Calculated properties

compound, symmetry, system, functional, remark, isotropic ⁵⁹Co hyperfine coupling a [MHz], axial ⁵⁹Co hyperfine coupling b (A∥ = a + 2b) [MHz]
tetragonal strontium titanate, I4/mcm, "Co_{Ti}, charge -2, spin 3/2, about Ci symmetry, nucleus: Co with 6 O at 2.05 Å, part of the defect and with the most spin", HSE06, "transition-metal guests' couplings missed their lab check; some of the distortion may be the host's own; the orbital term is left out, and may be large", -170, 30.6
HfSiO4 (hafnium silicate), I4_1/amd, "Co_{Hf}, charge -1, spin 2, about C2v symmetry, nucleus: Co with 6 O at 2.03 to 2.12 Å, part of the defect and with the most spin", HSE06, "transition-metal guests' couplings missed their lab check; the orbital term is left out, and may be large", -171, 47.5